DFT results

According to r2SCAN+rVV10, a short-circuited TaC(111)/GaN(0001)/TaC(111) capacitor with a wurtzite film and C-terminated electrodes (8 cation planes thick, rock-salt TaC strained to fit the film, single domain, at the interface that the polarization points away from) (remark: not checked against measurements; an interface reacted) has a N_contacts/A for N(film)–Ta(electrode) of 34.2 per nm², a shortest N(film)–Ta(electrode) distance of 2.21 Å and an average N(film)–Ta(electrode) bond length of 2.23 Å. According to r²SCAN, a defect of charge +2 consisting of holes self-trapped as a peroxide in an amorphous oxide of indium, gallium and zinc in the atomic ratio 4:2:3 (in a few-Å radius around an O site at the VB edge, original nearest neighbors Ga 1.83 Å, Zn 1.89 Å, Zn 1.92 Å) (remark: a learned potential made the glass; not checked against measurements, and a related check on crystals missed; a single hole may be bound too weakly; one site in one model; the holes would rather be in the valence band) has an effective correlation energy U_eff of 0.20 eV. According to HSE06, Si₄O₅N₂/Si(001) interface with a nearby oxygen vacancy (within a-Si₄O₅N₂, 4.3 Å beyond interface 1, first shell of 2 Si) (remark: one site in one model; one charge is only metastable; this method missed its lab check) has an ε(+2/+1) − E_VBM, Si of -0.11 eV, an energy from the +2/+1 defect level up to the conduction band minimum of silicon of 1.24 eV, a thermodynamic transition level ε(+2/+1) relative to the valence band maximum of amorphous Si₄O₅N₂ of 2.25 eV, a thermodynamic transition level (+2/+1), energy below the conduction band minimum of amorphous Si₄O₅N₂ of 3.75 eV, an ε(+2/0) − E_VBM, Si of -1.16 eV and an energy from the +2/0 defect level up to the conduction band minimum of silicon of 2.29 eV. At the HSE06 level, wurtzite AlN with 12.5% Sc on the cation sublattice (fully relaxed Al₄₂Sc₆N₄₈ supercell, one special quasi-random structure) shows an ε_11^S (static, ⊥ c) of 8.31 and a static dielectric tensor component ε_33 at fixed strain of 10.34. At the r2SCAN+rVV10 level, Br-exchanged β-Si₃N₄(0001) (initially 6.0 NH₂ and 6.0 NH per nm², 2.0 NH₂ per nm² replaced by Br) (surface area of 1.50 nm² per cell) shows a surface-modification-induced change in vacuum level relative to the electrostatic potential at the slab center of 0.95 eV. According to r²SCAN, a Zn atom (bonded to 4 O; 3.91 Å from the defect) at an O vacancy holding two H (charge +2; as one H on metal and a hydroxyl; the missing O was bonded to 4 Zn; nearest metals Zn at 2.1 Å, Zn at 2.2 Å, Zn at 2.3 Å, Zn at 2.8 Å and Zn at 3.7 Å) in amorphous ternary oxide containing gallium and zinc in a mole ratio of 1 to 5 (remark: such values missed their lab check; a learned potential made the glass) has a nuclear quadrupole coupling constant C_Q of ⁶⁷Zn of 20.5 MHz and an asymmetry η_Q of the quadrupole coupling tensor of 0.61. According to harmonic transition-state theory on r2SCAN+rVV10//rev-vdW-DF2, the surface reaction cyclo[CH₂CH₂CH₂CH₂CH₂](ads) → cyclo[CH₂CH₂CH₂CH₂CH](ads) + H(ads) on Mo(111) (remark: the same calculation in rev-vdW-DF2 missed its lab check on barriers) has a log10 of the rate constant of the forward reaction in s⁻¹ at 200 °C of 9.5, a log10 of the rate constant of the forward reaction in s⁻¹ at 300 °C of 9.8, a log10 of the rate constant of the forward reaction in s⁻¹ at 400 °C of 10.1, a log10 of the site-normalized backward rate constant in s⁻¹ at unit coverages, 300 °C of 5.3 and a log10 of the reaction probability per gas-surface collision at 300 °C of -0.4. According to r²SCAN, an In atom (bonded to 6 O; to 5 O without the defect; 3.97 Å from the defect) at interstitial H (charge +1; as a hydroxyl; nearest metals In at 2.3 Å, Ga at 2.4 Å, In at 2.5 Å, Ga at 2.6 Å and Ga at 2.9 Å) in InGaZnO₄ in the amorphous state (remark: such values missed their lab check, which had only other elements; a learned potential made the glass; the sign means little, as η is near 1) has a ¹¹⁵In nuclear quadrupole coupling constant (C_Q) of 257 MHz and an asymmetry η_Q of the quadrupole coupling tensor of 0.99. According to r2SCAN with HSE06 band edges, a Co-on-Si substitution in 4H-SiC (Wyckoff site 2b, CN = 4 (C), d_avg = 1.89 Å, elemental reservoirs) (remark: not checked against measurements) has a midgap formation energy of 4.07 eV and a q minimizing the formation energy E_f(q) at E_F = E_g/2 above the VBM of 0.00 e. At the dielectric-dependent range-separated hybrid r2SCAN level, free-standing monolayer GaTe (remark: such values missed their lab check) shows an absolute VBM energy (vacuum level = 0) of -6.09 eV. According to PW6B95-D3(BJ)//ωB97X-D3(BJ), an intermediate of the gas-phase ligand exchange Ir(MeCp)(chd) + AlH3 → IrH(chd) + AlH2(MeCp) (singlet, with both the old and the new bonds; chd: 1,3-cyclohexadiene) (remark: not checked against measurements) has an enthalpy relative to the separated reactants at 298 K of -83.1 kJ mol⁻¹. At the ωB97M-V//PBE0-D3(BJ) level, the gas-phase reaction Rh(acac)3 + H2 → RhH(acac)2 + Hacac (acac: acetylacetonato) (remark: not checked against measurements) shows an enthalpy of reaction at 298 K of 58.9 kJ mol⁻¹, a reaction free energy at 298 K and 1 bar of 29 kJ mol⁻¹, a reaction free energy at 500 K and 1 bar of 7 kJ mol⁻¹ and a reaction free energy at 700 K and 1 bar of -14 kJ mol⁻¹.